Formula; Symmetry; Case; Functional; Result
Ge2KLiS6Y2; P21/m; -; r2SCAN+rVV10; "elongation of the Wulff shape 1.47; equilibrium morphology flatness 1.44; Wulff area ratio A_{hkl}/A_total for the dominant form 40 %; ⟨γ⟩_Wulff 0.34 J/m^2; E_f of a 5 nm nanoparticle -1.413 eV/atom; sphericity of the equilibrium crystal shape 0.83"
Zn15Al intermetallic; P-6m2; face: (0 0 1); r2SCAN+rVV10; "⟨γ⟩_Wulff 0.86 J/m^2; Wulff area ratio A_{hkl}/A_total for the dominant form 37 %; equilibrium morphology flatness 1.71; elongation of the Wulff shape 1; sphericity of the equilibrium crystal shape 0.89; E_f of a 5 nm nanoparticle 0.118 eV/atom"
hafnium gallium silicide (Hf3GaSi2); Cmcm; (103) slab; r²SCAN; surface energy σ 1.75 J/m^2
PbZn2(PO4)2; P21/c; -; r²SCAN; bulk modulus 57 GPa
tantalum nickel rhodium boride (Ta2NiRhB2); Pmn21; -; r²SCAN; net spin moment 0.00 μ_B/atom
ClCo4La3Si4; I-4m2; -; r²SCAN; "rigidity modulus 44 GPa; modulus of elasticity 113 GPa"
ClN47W24; P1; -; r2SCANh; volume 20.1 A^3/atom
hafnium zirconium tungsten carbide (HfZr2WC4); P63/mmc; ion: Cu, by: interstitial, directions: 1; r2SCAN (on a learned potential's structures, which DFT didn't relax again where its forces were small, with any size correction from that potential's own relaxations); interstitial Cu migration barrier along the lowest-energy path 1.04 eV
ErPdSn intermetallic; Pnma; -; r²SCAN; formation energy from the elements -0.97 eV/atom
As2S11; P1; -; r2SCAN+D4; net spin moment 0.00 μ_B/atom
Pu2C3-type C3Y2; -; (310) slab; r²SCAN; surface energy σ 1.21 J/m^2
As8O35SrV11; P4; neutral Vac_As defect, arsenic-rich environment; r2SCAN+U; E_form 2.05 eV
Ti3Al7 intermetallic; C2/m; -; r²SCAN; volume 15.7 A^3/atom
zirconium gallium germanide (ZrGa2Ge); I-4m2; (112) slab; r²SCAN; workfunction 4.26 eV
Na2GeSe3; Cmc21; (310) surface; r2SCAN+rVV10; surface energy σ 0.36 J/m^2
gallium chromium telluride (GaCr8Te16); R-3m; -; r2SCAN+rVV10; "crystal density 6.36 g/cm3; energy relative to the most stable decomposition products 44 meV atom⁻¹; cohesive energy Ec 3.29 eV/atom; DOS at the Fermi level 0.37 per eV per atom"